Calculated properties

At the RPBE level, Ta solute substituting for Fe at the screw dislocation with Burgers vector 1/2⟨111⟩ in Fe (elemental iron) (Im-3m) (b = 1/2⟨111⟩, line direction ⟨111⟩, defect spacing of 7.4 Å along the line) (remark: functionals differ widely in iron) shows a Hirshfeld moment of Ta (in the bulk) of 0.57 μB.